crystal  symmetry  functional  D_calc [g/cm³]  energy above the convex hull of competing phases [meV/atom]
TbTiTaO6  Pmn2_1, orthorhombic  HSE06  7.61  13